First-principles data

Calculations on WTiO4 in I41md (+0.8% biaxial strain in the (001) plane) with r²SCAN (remark: doubtful: the average over energy may be far from the value at the Fermi level itself, and can even change the other way) yield an electronic DOS in a window of about ±0.4 eV centered on the Fermi energy of 0.503 states/eV per atom. Calculations on MgMoN2 in P3m1, #156 (P3m1-type order, 25% pairs of dissimilar atoms) with GGA-PBEsol yield an electronic DOS in a window of about ±0.4 eV centered on the Fermi energy of 0.295 states/eV per atom and an energy difference ΔE with respect to the P63/mmc ordered configuration of 389.0 meV per atom. With GGA-PBEsol, we obtain for NbWFe2Co8 in P-4m2 (+2.25% biaxial strain in the (100) plane) an electronic DOS in a window of about ±0.4 eV centered on the Fermi energy of 1.318 states/eV per atom, a degree of spin polarisation around EF of -50.63 %, a maximum local spin moment of 2.666 Bohr magnetons, a strain energy Es of 14.21 meV per atom and a ⟨σ∥⟩ (tension positive) of 8.578 GPa. Calculations on NbMo2SiC4 in P3m1, #156 (P3m1-type order, 10% pairs of dissimilar atoms) with GGA-PBEsol yield an electronic DOS in a window of about ±0.4 eV centered on the Fermi energy of 0.523 states/eV per atom and a configurational energy relative to the ordered P3m1 structure containing 20% unlike pairs of 11.58 meV per atom. With OFR2, we obtain for Sc6SnTe4S in C2/m, #12 an electronic DOS in a window of about ±0.4 eV centered on the Fermi energy of 0.537 states/eV per atom. Calculations on HfZrMoS6 in P-31m, #162 with r2SCAN+D3(BJ) yield an electronic DOS in a window of about ±0.4 eV centered on the Fermi energy of 0.381 states/eV per atom and an energy difference ΔE with respect to the P312 ordered configuration of -28.02 meV per atom. Calculations on ordered SnS1.25Te0.75 in P3m1, #156 (under uniaxial strain of -1% in the [1-100] direction) with HSE06+D3(BJ) yield an electronic DOS in a window of about ±0.4 eV centered on the Fermi energy of 0.180 states/eV per atom. Calculations on ordered CuCo2Sn0.75Si0.25 in R-3m, #166 (at p = 2 GPa) with vdW-DF2 (remark: doubtful: the average over energy may be far from the value at the Fermi level itself, and can even change the other way) yield an electronic DOS in a window of about ±0.4 eV centered on the Fermi energy of 0.976 states/eV per atom. Calculations on ScTi5N6 in C2/m, #12 with mTASK yield an electronic DOS in a window of about ±0.4 eV centered on the Fermi energy of 0.339 states/eV per atom. Calculations on LaMnAl4 in Pmma, #51 with r²SCAN yield an electronic DOS in a window of about ±0.4 eV centered on the Fermi energy of 0.392 states/eV per atom, a degree of spin polarisation around EF of -49.81 % and a maximum local spin moment of 2.364 Bohr magnetons. Calculations on Bi2Ir2O7 in Fd-3m, #227 with GGA-PBEsol yield an electronic DOS in a window of about ±0.4 eV centered on the Fermi energy of 0.346 states/eV per atom. Calculations on Nb3Ru5Cu4 in Pmmm, #47 with DFT-LDA yield an electronic DOS in a window of about ±0.4 eV centered on the Fermi energy of 0.676 states/eV per atom. With GGA-PBEsol, we obtain for ordered Mg0.5Zn0.5CuO2 in C2, #5 an electronic DOS in a window of about ±0.4 eV centered on the Fermi energy of 0.358 states/eV per atom, a degree of spin polarisation around EF of -1.31 %, a maximum local spin moment of 0.550 Bohr magnetons and a configurational energy relative to the ordered Pmm2 structure containing 100% unlike pairs of 29.25 meV per atom. With vdW-DF-C09, we obtain for ordered TiTa0.5Nb0.5Co2Al2 in Cm, #8 an electronic DOS in a window of about ±0.4 eV centered on the Fermi energy of 0.687 states/eV per atom. With r2SCAN+SOC, we obtain for CeIn2 in Cmmm, #65 an electronic DOS in a window of about ±0.4 eV centered on the Fermi energy of 1.289 states/eV per atom, a maximum local spin moment of 1.011 Bohr magnetons and a maximum on-site orbital magnetic moment (absolute value) of 0.251 Bohr magnetons. Calculations on C20H12N4NiS8 in P-1, #2 (at p = 1 GPa) with r2SCAN+D3(BJ) yield an electronic DOS in a window of about ±0.4 eV centered on the Fermi energy of 0.091 states/eV per atom, a degree of spin polarisation around EF of -16.61 % and a maximum local spin moment of 0.273 Bohr magnetons.